DFT results

Compound; Space group; Functional; Result
rhombohedral Bi2AuRb2Cs3; R-3m; r2SCAN shifted to the HSE06 gap with spin–orbit coupling; "computed E_onset − Eg 0.52 eV; direct absorption edge (α = 10 μm⁻¹) 1.66 eV; 589 nm absorption coefficient due to k-conserving transitions 24 per μm; ideal solar cell efficiency for a 0.5 μm thick absorber with direct absorption only 16.1 %"
tetragonal SnZrRu2; P4/mmm; r²SCAN; "C11 316 GPa; C12 145 GPa; C13 148 GPa; C33 325 GPa; C44 102 GPa; C66 129 GPa"
monoclinic U2CeK2Se6; C2/m; r2SCAN+rVV10; V/N 33 Å3/atom
Sr3Zn4; Cmcm; r²SCAN; "average net Bader charge per Sr atom 1.23 e; average net Bader charge per Zn atom -0.92 e"